r2SCAN run on Y2Fe3Ru [R-3m], (0001) surface finished: surface energy = 1.7 J/m²
PBEsol run on tetragonal MnFe4N5 [I-4] finished: volume = 9 Å³ per atom